compound & system & theory & remark & passivation reaction energy (negative if exothermic) exchanging atoms with hcp Mg and hcp Hf (Fermi level at mid-gap of amorphous HfO2) [eV] \\
\hline
O vacancy with Mg in place of Hf beside it near the interface of amorphous HfO2 on amorphous SiO2 & d$_{int}$ = 0.3 Å (in a-HfO$_2$, from interface #1) & HISS & one site in one model; a lower structure may be missing; a hybrid's energy for a metal is a doubtful reference; not checked against measurements & 1.70 \\